| compound | space group | system | method | result |
|---|---|---|---|---|
| BaCa$_5$ | C2/m, no. 12 | - | r2SCAN | lattice constant a 6.954 Å; lattice constant b 12.14 Å; lattice constant c 6.957 Å; density 2.014 g/cm³; mean distance to the nearest neighbour 3.965 Å; mean distance from Ba to its 12 nearest neighbours 4.050 Å |
| B20 MnSi | - | (001) facet, 6.7 Å thick film | WC | magnetic moment 0.86 μB/atom |